Computed values

Crystal & System & Functional & Remark & Result \\
\hline
a-Hf0.59Si0.41O1.15N0.57 & - & r2SCAN+rVV10 & a learned potential made the glass & density 6.872 g/cm³; Young's modulus 130.705 GPa; mean coordination of the cations 5.122; mean bond length 1.984 Å; formation energy -2.695 eV/atom \\
a-Hf16.67O66.67Si16.67 & V_O, ⟨…⟩ over sites & HSE & this method failed its lab check; a learned potential made the glass & transition level above valence band (+2/+1) 4.16 eV; transition level below conduction band (+2/+1) 1.78 eV; transition level above valence band (+1/0) 2.89 eV; transition level below conduction band (+1/0) 3.05 eV; transition level above valence band (0/-1) 5.46 eV; transition level below conduction band (0/-1) 0.48 eV \\
a-Ge27Se26Te26S21 & - & r2SCAN+rVV10 & a learned potential made the glass & density 4.268 g/cm³; Young's modulus 18.584 GPa; mean coordination 2.573; mean bond length 2.424 Å; formation energy -0.143 eV/atom \\
a-In0.68Ga0.32O1.5 & - & r2SCAN+rVV10 & a learned potential made the glass; this method failed its lab check; its conductivities tend to be low & Allen-Feldman thermal conductivity at 300 K 0.762 W/(m K); thermal diffusivity at 300 K 0.306 mm²/s \\
a-HfO2-La2O3-SiO2 (molar ratio 70.6:17.6:11.8) & - & r2SCAN+rVV10 & a learned potential made the glass & harmonic heat capacity (100 K) 0.135 J/(g K); harmonic heat capacity (150 K) 0.195 J/(g K); harmonic heat capacity (200 K) 0.241 J/(g K); harmonic heat capacity (250 K) 0.275 J/(g K); harmonic heat capacity (300 K) 0.300 J/(g K); harmonic heat capacity (400 K) 0.332 J/(g K) \\
a-Al2O3-P2O5-SiO2-B2O3 (molar ratio 26:18.7:37.4:17.9) & - & r2SCAN+rVV10 & a learned potential made the glass & harmonic heat capacity (100 K) 0.275 J/(g K); harmonic heat capacity (150 K) 0.430 J/(g K); harmonic heat capacity (200 K) 0.562 J/(g K); harmonic heat capacity (250 K) 0.674 J/(g K); harmonic heat capacity (300 K) 0.768 J/(g K); harmonic heat capacity (400 K) 0.913 J/(g K) \\
amorphous Zr68P19Si8Pt5 & - & r²SCAN & a learned potential made the glass & harmonic heat capacity (500 K) 0.303 J/(g K); harmonic heat capacity (600 K) 0.306 J/(g K) \\
a-SnO2-ZnO-Ga2O3 (molar ratio 46.9:38.9:14.3) & - & r2SCAN+rVV10 & a learned potential made the glass; this method failed its lab check; its conductivities tend to be low & Allen-Feldman thermal conductivity at 300 K 0.830 W/(m K); thermal diffusivity at 300 K 0.319 mm²/s \\
amorphous Ta52Ba19Ti17Ge12 oxide & - & r2SCAN+rVV10 & a learned potential made the glass & electronic dielectric constant 3.98; static dielectric constant 16.9 \\
a-SiO2-P2O5 (molar ratio 83.7:16.3) & - & r²SCAN & a learned potential made the glass & static dielectric constant 4.172 \\
a-S78Ge22 & - & r2SCAN+rVV10 & a learned potential made the glass & mean Born charge (Ge) 2.40 e; mean Born charge (S) -0.68 e \\
a-C35N36Si29 (density 2.783 g/cm³) & - & r2SCAN+rVV10 & a learned potential made the glass; this method failed its lab check; its conductivities tend to be low & Allen-Feldman thermal conductivity (100 K) 0.475 W/(m K); Allen-Feldman thermal conductivity (150 K) 0.785 W/(m K); Allen-Feldman thermal conductivity (200 K) 1.03 W/(m K); Allen-Feldman thermal conductivity (250 K) 1.21 W/(m K); Allen-Feldman thermal conductivity (400 K) 1.51 W/(m K); Allen-Feldman thermal conductivity (500 K) 1.61 W/(m K) \\
a-Se33Te27As20Ge20 & - & r2SCAN+rVV10 & a learned potential made the glass & density 4.74 g/cm³ \\
a-Hf0.61Zr0.39O2 & - & r2SCAN with HSE06's shift & a learned potential made the glass & calculated Tauc gap 5.187 eV; refractive index at 633 nm 2.140 \\
amorphous Al35Hf33Ti32 oxide & - & r2SCAN+rVV10 & a learned potential made the glass & density 5.722 g/cm³; Young's modulus 146.081 GPa; mean coordination of the cations 5.549; mean bond length 1.969 Å; formation energy -3.415 eV/atom \\
a-Se67As19Te14 & - & r2SCAN+rVV10 & a learned potential made the glass & density 4.536 g/cm³; Young's modulus 13.546 GPa; mean coordination 2.253; mean bond length 2.463 Å; formation energy 0.041 eV/atom \\